Calculations on CdZn7Te8 (P3m1, #156) with GGA-PBEsol yield a mean electron mass of 0.08 electron masses. Calculations on AgSc3As2Se2 (P-4m2, #115) with r2SCAN+SOC yield a mean electron mass of 1.43 electron masses. With mBJ, we obtain for CsKNa2S2 (P4mm, #99) a mean electron mass of 0.42 electron masses. Calculations on InGaTe5 (Cmc21, #36) with DFT-LDA yield a mean electron mass of 0.19 electron masses. With DFT-LDA, we obtain for Cu4Zn2SiGeSe5S3 (P1, #1) (remark: doubtful: the gap is so narrow that the bands may be inverted) a mean electron mass of 0.08 electron masses. Calculations on VIrGe (F-43m, #216) with LAK yield a mean electron mass of 0.46 electron masses. With DFT-LDA, we obtain for Fr2CsCuF6 (Fm-3m, #225) (remark: doubtful) a mean electron mass of 1.62 electron masses. Calculations on Sr4ZnO5 (I4, #79) with r2SCAN meta-GGA yield a mean electron mass of 0.40 electron masses. With r2SCAN meta-GGA, we obtain for HgBe3S2Se2 (Cmm2, #35) a mean electron mass of 0.20 electron masses. With HSE06 hybrid DFT, we obtain for In3Al2P4Sb (Imm2, #44) a mean electron mass of 0.14 electron masses. Calculations on Y5InN6 (P2/m) with vdW-DF2 yield a mean electron mass of 0.28 electron masses. Calculations on Li2AgIrCl6 (P-3m1, #164) with r2SCAN meta-GGA yield a mean electron mass of 1.27 electron masses. With rVV10, we obtain for BiPS2I2 (Pm, #6) a mean electron mass of 0.27 electron masses. Calculations on Rb4HgP2 (R-3m) with r2SCAN meta-GGA yield a mean electron mass of 0.30 electron masses. With r2SCAN+D3(BJ), we obtain for CdSnGeO5 (C2/c) a mean electron mass of 0.27 electron masses. Calculations on Pb2Sb2O7 (lead pyroantimonate) (C2/m, #12) with GGA-PBEsol (remark: doubtful) yield a mean electron mass of 0.53 electron masses. Calculations on InGaS2 (R3m, #160) with rVV10 yield a mean electron mass of 0.13 electron masses. Calculations on NaYSSe (R3m) with r2SCAN meta-GGA yield a mean electron mass of 0.54 electron masses. Calculations on MgSeO4 (Pmn21) with r2SCAN+D3(BJ) yield a mean electron mass of 0.51 electron masses. Calculations on B2PN (R3m, #160) with DFT-LDA yield a mean electron mass of 0.40 electron masses. Calculations on Na2MgZnB2N4 (C222, #21) with TM yield a mean electron mass of 0.44 electron masses. With r2SCAN meta-GGA, we obtain for In2SeBr6 (I4/m, #87) a mean electron mass of 0.50 electron masses. Calculations on Li2SnS3 (Imm2) with r2SCAN meta-GGA yield a mean electron mass of 0.38 electron masses. With r2SCAN meta-GGA, we obtain for Ag2MgI4 (P-42m, #111) a mean electron mass of 0.27 electron masses. Calculations on Al6P2AsSb3 (P3m1, #156) with HISS+SOC yield a mean electron mass of 0.36 electron masses. Calculations on B1 caesium fluoride with WC yield a mean electron mass of 0.40 electron masses. Calculations on ScYTl2Te3S (Pm, #6) with r2SCAN meta-GGA (remark: doubtful) yield a mean electron mass of 0.97 electron masses. With rSCAN, we obtain for BeAg2I3Br (Cm, #8) a mean electron mass of 0.27 electron masses. With r2SCAN meta-GGA, we obtain for Zn6HgS6Se (R3m) a mean electron mass of 0.19 electron masses. With r2SCAN meta-GGA, we obtain for BaZnOTe (Cmcm, #63) (remark: doubtful) a mean electron mass of 0.35 electron masses. With DFT-LDA, we obtain for CaSnWO6 (P312, #149) a mean electron mass of 0.62 electron masses. With vdW-DF2, we obtain for Sc3Y2GaN6 (P-6m2, #187) a mean electron mass of 0.57 electron masses.